Calculated properties

With rev-vdW-DF2//r2SCAN+rVV10, we obtain for Hf(NEt2)4 adsorbed on α-cristobalite SiO2(101) with 4.9 single silanols per nm² (coverage 0.61 per nm², intact) (remark: the same calculation in r2SCAN+rVV10 missed its lab check; at best metastable, as a reacted form is lower in r2SCAN+rVV10) an adsorption energy (negative if bound) of -0.97 eV.

With RPBE-D3//r2SCAN+rVV10, we obtain for (2,4-dimethylpentadienyl)(ethylcyclopentadienyl)ruthenium adsorbed on Si(100)-(2×1), with one Cl on each dimer atom (coverage 0.85 per nm², intact) (remark: not checked against measurements; the gap nearly closes, so it's sensitive to the cell and method) an adsorption energy (negative if bound) of -0.61 eV.

Calculations on acetic acid adsorbed on amorphous Al2O3 with 7.2 F per nm² (coverage 0.90 per nm², intact) with r2SCAN+rVV10 (remark: not checked against measurements; one small patch, and a learned potential made the glass; the surface is metastable, as it has a lower form) yield an adsorption energy (negative if bound) of -1.86 eV.

Calculations on RuCp2 adsorbed on hydroxylated monoclinic HfO2(-111), with 2.3 terminal OH and 2.3 bridging OH per nm² (non-dissociative adsorption, θ = 0.76 nm⁻²) with RPA@PBEsol//r2SCAN+rVV10 (remark: not checked against measurements) yield an adsorption energy (negative if bound) of -0.62 eV.